[DFT-r2SCAN] substitutional Mo on Ni sites at the (110) twin boundary of MnP-type NiSi, most open Ni substitutional site, solute coverage 1/0.68 nm⁻² (remark: not checked against measurements): energy change on moving the solute from a substitutional site in bulk NiSi to the segregation site = -0.38 eV
[r2SCAN+rVV10] Ni substituting for Si at the coincidence interface of Pnma NiSi(010) with two sheets of graphene, substituting for Si 1.4 Å from the interface plane, one antisite atom per 1.13 nm², matched at 4:21 surface cells, rotated by 12.6°, graphene strained by 2.4% and 1% (remark: not checked against measurements; an idealized interface, with no sites tried inside the graphene): energy change on moving the solute from a substitutional site in bulk NiSi to the segregation site = -1.32 eV